Simulation summary

DFT (r2SCAN) run on lead titanium oxide (Pb₂TiO₄) [#139], fixed Ca₂TiO₄ cell (remark: doubtful) finished: mean electron mass = 0.68 m_e
DFT (r2SCAN) run on BaSrCa4P2Bi2 [I4mm] finished: mean electron mass = 0.20 m_e
AM05 run on KCO₂H [#63], -2% (100) biaxial strain finished: mean electron mass = 2.39 m_e
vdW-DF3-opt2 run on T-yttrium orthoniobate, +2% (001) biaxial strain finished: mean electron mass = 2.11 m_e
hybrid DFT (HSE06) run on lithium calcium silver chloride (LiCa₂AgCl₆) [#146], -1% (0001) biaxial strain finished: mean electron mass = 0.48 m_e
hybrid DFT (HSE06) run on cadmium bismuth oxide (CdBi₂O₄) [#12] (remark: doubtful) finished: mean electron mass = 0.79 m_e
DFT (r2SCAN) run on CdBH5 [C2/c] finished: mean electron mass = 0.59 m_e
LDA+SOC run on Ar [Im-3m], at 2 GPa finished: mean electron mass = 0.51 m_e; vs measured: Ar (solid, Fm-3m) at ambient pressure: electron mass 0.45 m_e (from Wannier series of CH3I impurity, impurity exciton spectra)